Simulation summary

Compound	Case	Method	Contribution of nitrogen 2p atomic orbitals to the molecular orbital that loses an electron on vertical ionization [%]	Contribution of carbon 2p atomic orbitals to the molecular orbital that loses an electron on vertical ionization [%]	Contribution of zirconium 4d atomic orbitals to the molecular orbital that loses an electron on vertical ionization [%]	Contribution of oxygen 2p atomic orbitals to the molecular orbital that loses an electron on vertical ionization [%]	r_rms of the orbital vacated on vertical ionisation [Å]
gaseous Zr(NHtBu)(OMe)3	name: (tert-butylamido)trimethoxozirconium	ωB97M-V//ωB97X-D3(BJ)	73	9	7	5	1.6